First-principles data

| Crystal | System | Functional | Rise of the SiH2 (at 8.31 fs) [Å] | Rise of the SiH2 (at 17.41 fs) [Å] | Rise of the SiH2 (at 27.21 fs) [Å] | Rise of the SiH2 (at 41.74 fs) [Å] | Rise of the SiH2 (at 64.78 fs) [Å] |
|---|---|---|---|---|---|---|---|
| Si(111), with one H on each top Si atom, then modified (added HCl: 1.7 per nm²) | recoil ejection of SiH2 from the surface, kick along the outward normal to the group SiH2 as a whole, which has 2 Si-Si bonds to the surface and whose Si lies 0.93 Å below the highest atom, 1.15 nm² cell at 0 K, one trajectory after a recoil of 6.658 eV | r²SCAN molecular dynamics | 0.53 | 1.05 | 1.51 | 2.00 | 2.54 |